vdW-DF-cx predicts that trigonal ZnPbTe₂ in P3m1, trigonal has a volume of 35.7 Å³ per atom.